We ran VASP (PBE) on germanium in the (001) face of silicon at +1.5 percent strain with the chlorine chemical potential set to Δμ = −0.07 eV and found that its γ is 0.397 J m⁻², its clearing chemical potential is -0.885 eV, its avg. surface stress is 0.208 N/m and its distance from a phase boundary is 0.81 eV.